Calculated properties

When Na2NiP [P6_3/mmc] is calculated with DFT-r2SCAN, the magnetic moment is 0.00 Bohr magnetons per atom. When VBe [P4/mmm] is calculated with DFT-r2SCAN, the magnetic moment is 0.00 Bohr magnetons per atom. We ran DFT-r2SCAN on CsF3H2 [Imm2] and found that its magnetic moment is 0.00 Bohr magnetons per atom. We ran DFT-r2SCAN on FeP4Tc2 [Cm] and found that its magnetic moment is 0.00 Bohr magnetons per atom. When CrLiSe4Sn [P2/m] is calculated with r2SCAN+rVV10, the magnetic moment is 0.00 Bohr magnetons per atom. When InNRh3 [Pm-3m] is calculated with DFT-PBEsol, the magnetic moment is 0.00 Bohr magnetons per atom. We ran DFT-HSE06 on CsF2O2Ta [P4/mmm] and found that its magnetic moment is 0.00 Bohr magnetons per atom. When gallium(II) oxide [Cmc2_1] is calculated with r2SCAN+rVV10, the magnetic moment is 0.00 Bohr magnetons per atom. When ClCr2ISe2 [Pmm2] is calculated with r2SCAN+rVV10 (remark: the magnetic order is undecided), the magnetic moment is 1.00 Bohr magnetons per atom. When HgLi4P2 [R-3m] is calculated with r2SCAN+rVV10, the magnetic moment is 0.00 Bohr magnetons per atom. When TlBa4S5 [I4/m] is calculated with DFT-r2SCAN, the magnetic moment is 0.00 Bohr magnetons per atom. When PaRhSn [F-43m] is calculated with DFT-PBEsol, the magnetic moment is 0.00 Bohr magnetons per atom.